Computed values

formula & system & functional & remark & change in the ideal tensile strength from the perfect crystal's (that being pulled the same way in its smallest cell) [%] \\
\hline
Σ11 (332)[1-10] symmetric tilt grain boundary in bcc Mo & uniaxial tension normal to the boundary at 0 K, in-plane lattice fixed, 38-site bicrystal, narrowest width 4.5 Å, boundary spacing 13 Å & r2SCAN & not checked against measurements & -40.6 \\